Simulation summary

MgZn7Se8 in F-43m, substitutional Nb impurity at the Zn site (Nb(Zn)), atomically ordered alloy, substitution at the 4b Wyckoff site, 4 neighbouring Se atoms, average site–Se distance 2.47 Å; DFT-HSE06; nearest-neighbour Nb–Se distance, charge state 0: 2.59 Å; off-center displacement of Nb (charge state 0): 0.20 Å